lithium aluminum selenide in I4̄2d, uniaxial strain ∥ [100]: -1.6% by r²SCAN => electron effective mass 0.39 m_e
carbon ditelluride in P4₂/mnm by rVV10 => electron effective mass 0.57 m_e